{"compound": "wurtzite GaN with Hf on 18.8% of the cation sites and compensating vacancies on 6.25% of the cation sites", "system": "stress-free, one quasi-random Ga36Hf9N48 cell, single domain", "method": "r2SCAN+rVV10", "remark": "this method missed its lab check; functionals disagree widely", "piezoelectric constant d33 [pm/V]": 8.6, "piezoelectric constant d33,f of a clamped film (along c) [pm/V]": 5.36}
{"compound": "the reaction Ru(Me-amd)2(CO)2* + O* → Ru(Me-amd)2(CO)* + CO2* on Ru(0001)", "system": "Me-amd: N,N'-dimethylacetamidinate", "method": "harmonic transition-state theory on optB88-vdW//rev-vdW-DF2", "remark": "the same calculation in rev-vdW-DF2 missed its lab check on barriers; only an estimate, as no saddle converged", "log10 of the forward rate constant in s⁻¹ (200 °C, per site at unit coverages)": 0.5, "log10 of the forward rate constant in s⁻¹ (300 °C, per site at unit coverages)": 2.5, "log10 of the forward rate constant in s⁻¹ (400 °C, per site at unit coverages)": 4.0, "log10 of the backward rate constant in s⁻¹ (300 °C, per site at unit coverages)": 5.1}
{"compound": "Al2O3(01-12)", "space_group": "R-3c", "system": "corundum lattice, 17.4 Å slab model relaxed with 1×1 periodicity, cleavage through a 1.35 Å gap between atomic layers, outermost layer O on each side, O atom 0.91 Å deeper than the outermost atom", "method": "r2SCAN", "outward displacement from the bulk site [Å]": 0.11, "lateral displacement from the bulk site [Å]": 0.01, "Bader charge [e]": -1.68, "shortest O-Al distance [Å]": 1.874}
{"compound": "AlHCp adsorbed on Al-terminated γ-TiAl(110)", "method": "RPBE//rev-vdW-DF2", "remark": "the same calculation in rev-vdW-DF2 missed its lab check", "formation energy (against Al(s), CH4(g) and H2(g)) [eV]": 5.92}